DFT results

Compound  Case  Method  Remark  Reaction energy of the ligand's uptake [eV]
Ni(111) (one adatom)  reaction Ni(PF3)* + PF3(g) → Ni(PF3)2* at the added Ni atom (originally bonded to 3 Ni), 1.30 nm² supercell  RPBE//r²SCAN+rVV10  not checked against measurements; a state may be metastable  -0.77
ZnF2(110) with one added ZnF2 unit  reaction Zn(acac)* + F* + Hacac(g) → Zn(acac)2* + HF(g) at the added Zn atom (originally bonded to 5 F), 1.65 nm² cell  ωB97M-V//r²SCAN+rVV10  not checked against measurements  -0.57
α-AlF3(01-12) with one extra AlF3 formula unit  reaction Al(C2H5)* + F* + Zn(C2H5)2(g) → Al(C2H5)2* + ZnF(C2H5)(g) at the added Al atom (originally bonded to 5 F), 1.92 nm² supercell  RPBE//r²SCAN+rVV10  not checked against measurements; a state may be metastable  1.24
β-ZrF4(100)  reaction Zr(acac)* + F* + Sn(acac)2(g) → Zr(acac)2* + SnF(acac)(g) at a top Zr atom (originally bonded to 6 F), 1.54 nm² cell  r²SCAN+rVV10  not checked against measurements; crowded by its periodic images  -0.63
CaF2(111)  reaction CaCl* + F* + HCl(g) → CaCl2* + HF(g) at a top Ca atom (originally bonded to 7 F), 1.52 nm² cell  ωB97M-V//r²SCAN+rVV10  not checked against measurements  -0.12
wurtzite-type ZnO(10-10), clean surface  reaction ZnCl2(py)* + pyridine(g) → ZnCl2(py)2* (py = pyridine) at a top Zn atom (originally bonded to 3 O), 1.34 nm² supercell  RPBE//r²SCAN+rVV10  not checked against measurements; a state may be metastable  -0.18
fluorinated alpha-Al2O3(0001), 15.3 F/nm²  reaction Al* + F* + Hhfac(g) → Al(hfac)* + HF(g) at a top Al atom (originally bonded to 3 O and 3 F), 1.37 nm² supercell  r²SCAN+rVV10  not checked against measurements; a state may be metastable  1.67
F-covered amorphous HfO2 (6.7 F atoms/nm²)  reaction Hf(OCH3)* + F* + Si(CH3)3(OCH3)(g) → Hf(OCH3)2* + SiF(CH3)3(g) at a top Hf atom (originally bonded to 5 F and 1 O), 1.19 nm² supercell  HSE06-D3(BJ)//r²SCAN+rVV10  not checked against measurements; one patch of a glass that a learned potential made; the surface is metastable, as it has a lower form  -0.50
SnF4 (001)  reaction Sn(acac)2* + F* + Sn(acac)2(g) → Sn(acac)3* + SnF(acac)(g) at a top Sn atom (originally bonded to 6 F), 1.65 nm² supercell  HSE06-D3(BJ)//r²SCAN+rVV10  not checked against measurements; a state may be metastable; crowded by its periodic images  0.30
LaF3 (0001)  reaction LaI* + F* + HI(g) → LaI2* + HF(g) at a top La atom (originally bonded to 9 F), 1.33 nm² supercell  ωB97M-V//r²SCAN+rVV10  not checked against measurements  -0.21
ScF3(100), fivefold site  reaction Sc* + PMe3(g) → Sc(PMe3)* at a top Sc atom (originally bonded to 5 F), 1.62 nm² supercell  HSE06-D3(BJ)//r²SCAN+rVV10  not checked against measurements  -1.78
Cu(111) (one adatom)  reaction CuI* + PMe3(g) → CuI(PMe3)* at the added Cu atom (originally bonded to 3 Cu), 1.37 nm² supercell  r²SCAN+rVV10  not checked against measurements  -1.99